RPBE ΔSCF on r2SCAN+rVV10 geometries gives an N atom (bonded to 2 C and Zr, and to Mo of the surface; one of 3 alike) of intact adsorbed ZrCp(NMe2)3 on Mo(110) with half a monolayer of O adsorbed at three-fold hollows in a (2×1) pattern (at a coverage of 0.89/nm²) (remark: not checked against measurements; at best metastable, as a reacted form is lower) a N 1s core-electron binding energy shift ΔCEBE relative to N with 2 C and Zr as bonded neighbours in ZrCp(NMe2)3 vapour, after adding the work function of the surface without the adsorbate of 0.03 eV.

HSE06 ΔSCF on r2SCAN+rVV10 geometries predicts that an N atom (in C10H30N5Ta; bonded to 2 C and Ta; one of 3 alike) of reacted Ta(NMe2)5 (split into C8H24N4Ta (on Ga and O) and C2H6N (on Ga)) on clean a-InGaZnO4 slab (at a coverage of 0.86/nm²) (remark: not checked against measurements; one small patch, and a learned potential made the glass; other products may be lower) has a core-level N 1s binding-energy shift (relative to N bonded to 2 C and Ta in gaseous Ta(NMe2)5, the mean over its unlike such atoms) of 1.02 eV.